CaGe<sub>4</sub>Mn<sub>4</sub>Zn<sub>4</sub> in Imm2, #44 / r2SCAN meta-GGA / computed bandgap energy 0.00 eV
O<sub>9</sub>Sr<sub>3</sub>W<sub>2</sub> in R-3m, #166 / HSE06 hybrid DFT / computed bandgap energy 4.00 eV